Simulation summary

YbGePCl in R3m; rev-vdW-DF2; mean atomic volume: 23.9 Å³ per atom
Cs2TlNiF6 in Fm-3m, cubic, at p = 5 GPa; RPBE; mean atomic volume: 17.7 Å³ per atom
SnGe2SiO8 in Cmm2, orthorhombic, +1% isotropic strain within the (001) plane; rigid-ion Morse (force field); mean atomic volume: 9.9 Å³ per atom
SnGe3S4 in C2/m, monoclinic; r²SCAN; mean atomic volume: 21.1 Å³ per atom